Computed values

amorphous SiO2 after drying, with 1.4 free OH/nm² and exposed, strained Si centers, surface O atom (bonded to Si, and to Ga of the adsorbate; 0.8 Å below the adsorbate-free surface's top heavy atom) beside reacted GaEt3 (split into C4H10Ga (on O) and C2H5 (on Si)), coverage 0.69 per nm² by r²SCAN on r²SCAN+rVV10 geometries (remark: one small patch, and a learned potential made the glass; the surface is metastable, as it has a lower form; other products may be lower) -> Bader charge of O (ground state) -1.48 e, Bader charge of O (with the core hole, counting its charge) -0.84 e
monoclinic HfO2 in P21/c, interstitial F next to interstitial F, charge -2 by r²SCAN -> Bader charge of O (mean over 2 atoms 1.3 Å from the defect's centre) -1.34 e, Bader charge of Hf (mean over 2 atoms 3.3 Å from the defect's centre) 2.66 e, Bader charge of O (mean over 2 atoms 3.4 Å from the defect's centre) -1.29 e, Bader charge of Hf (mean over 2 atoms 5.0 Å from the defect's centre) 2.66 e, Bader charge of O (mean over 2 atoms 5.1 Å from the defect's centre) -1.29 e, Bader charge of Hf (mean over 2 atoms 5.2 Å from the defect's centre) 2.66 e
α-Al2O3 in R-3c, C on O's site next to a vacancy of O, charge 0, atom: O with 4 Al at 1.78 to 2.15 Å, 2.6 Å from the defect by r²SCAN -> Bader charge of O (ground state) -1.68 e, change in the Bader charge of O (from the perfect crystal) -0.01 e